Simulation summary

amorphous InGaO_x (In/Ga = 1/5), O atom (bonded to 3 Ga; 3.06 Å from the defect) at an O vacancy holding one H (charge +1; as H on metal; the missing O was bonded to 3 Ga; nearest metals Ga at 1.9 Å, Ga at 2.1 Å, Ga at 2.4 Å, Ga at 3.4 Å and Ga at 3.6 Å) by DFT-r2SCAN (remark: such values missed their lab check; a learned potential made the glass; includes a lasting rearrangement of the glass) => ¹⁷O QCC (C_Q) 6.41 MHz, electric field gradient asymmetry parameter 0.30
amorphous In-Ga-Zn oxide (In:Ga:Zn = 4:1:1), O atom (bonded to 2 In and 1 Ga; 3.11 Å from the defect) (the higher in coupling of 2 such) at an O vacancy (charge +2; the missing O was bonded to 3 In; nearest metals In at 2.3 Å, In at 2.5 Å, In at 2.8 Å, In at 3.0 Å and In at 3.1 Å) by LAK on r²SCAN geometries (remark: such values missed their lab check; a learned potential made the glass) => ¹⁷O QCC (C_Q) 5.30 MHz
amorphous InGaO_x (In/Ga = 3/1), O atom (bonded to 2 In and 1 Ga; 3.18 Å from the defect) at an O vacancy (charge 0; the missing O was bonded to 4 In; nearest metals In at 1.7 Å, In at 2.3 Å, In at 2.6 Å, In at 2.7 Å and Ga at 2.9 Å) by LAK on r²SCAN geometries (remark: such values missed their lab check; a learned potential made the glass; it may ionize in a larger cell) => ¹⁷O QCC (C_Q) 3.51 MHz
amorphous form of Ga2O3, O atom (bonded to 3 Ga; 3.85 Å from the defect) at interstitial H (charge +1; as a hydroxyl; nearest metals Ga at 2.4 Å, Ga at 2.4 Å, Ga at 2.6 Å, Ga at 2.7 Å and Ga at 3.4 Å) by LAK on r²SCAN geometries (remark: such values missed their lab check; a learned potential made the glass) => ¹⁷O QCC (C_Q) 5.05 MHz
amorphous InZnO_x (In/Zn = 1/3), O atom (bonded to 1 In and 3 Zn; 3.75 Å from the defect) at interstitial H (charge +1; as a hydroxyl; nearest metals Zn at 2.4 Å, Zn at 2.4 Å, Zn at 2.6 Å, Zn at 2.6 Å and In at 2.6 Å) by HSE06 on r²SCAN geometries (remark: such values missed their lab check; a learned potential made the glass) => ¹⁷O QCC (C_Q) 1.72 MHz
amorphous In-Ga-Zn-O (In:Ga:Zn = 10:1:1), O atom (bonded to 2 In and 2 Zn at 2.02 to 2.26 Å), defect-free quenched configuration #6 by r²SCAN with semicore states (remark: such values missed their lab check; a learned potential made the glass; the sign means little, as η is near 1) => ¹⁷O QCC (C_Q) -2.06 MHz
amorphous GaZnO_x (Ga/Zn = 2/1), O atom (bonded to 1 Ga and 3 Zn at 1.89 to 2.14 Å), defect-free quenched configuration #4 by LAK on r²SCAN geometries (remark: such values missed their lab check; a learned potential made the glass) => ¹⁷O QCC (C_Q) 2.57 MHz
amorphous InZnO_x (In/Zn = 5/1), O atom (bonded to 3 In and 1 Zn; 3.60 Å from the defect) at an O vacancy (charge +2; the missing O was bonded to 4 In; nearest metals In at 2.1 Å, In at 2.4 Å, In at 2.6 Å, In at 3.1 Å and In at 3.1 Å) by DFT-r2SCAN (remark: such values missed their lab check; a learned potential made the glass) => ¹⁷O QCC (C_Q) 2.18 MHz, electric field gradient asymmetry parameter 0.67
amorphous In-Ga-Zn oxide (In:Ga:Zn = 2:1:3), O atom (bonded to 1 In and 3 Zn; 3.89 Å from the defect) at interstitial H (charge +1; as a hydroxyl; nearest metals Ga at 2.2 Å, Zn at 2.4 Å, Zn at 2.6 Å, Ga at 2.9 Å and In at 2.9 Å) by HSE06 on r²SCAN geometries (remark: such values missed their lab check; a learned potential made the glass) => ¹⁷O QCC (C_Q) -2.00 MHz
amorphous InGaO_x (In/Ga = 1/2), O atom (bonded to 1 In and 2 Ga; 3.41 Å from the defect) at an O vacancy holding one H (charge +1; as H on metal; the missing O was bonded to 2 In and 1 Ga; nearest metals Ga at 1.9 Å, In at 2.7 Å, Ga at 3.0 Å, Ga at 3.2 Å and In at 3.2 Å) by DFT-r2SCAN (remark: such values missed their lab check; a learned potential made the glass) => ¹⁷O QCC (C_Q) 5.65 MHz, electric field gradient asymmetry parameter 0.71
amorphous In-Ga-Zn-O (In:Ga:Zn = 3:1:1), O atom (bonded to 3 In; to 3 In and 1 Ga without the defect; 2.68 Å from the defect) at an O vacancy (charge +2; the missing O was bonded to 4 In; nearest metals In at 2.2 Å, In at 2.6 Å, In at 2.7 Å, In at 3.1 Å and In at 3.6 Å) by DFT-r2SCAN (remark: such values missed their lab check; a learned potential made the glass) => ¹⁷O QCC (C_Q) 4.16 MHz, electric field gradient asymmetry parameter 0.46
amorphous In-Ga-Zn-O (In:Ga:Zn = 3:2:1), O atom (bonded to 2 In and 2 Zn at 1.91 to 2.28 Å), defect-free quenched configuration #5 by r²SCAN with semicore states (remark: such values missed their lab check; a learned potential made the glass) => ¹⁷O QCC (C_Q) 2.94 MHz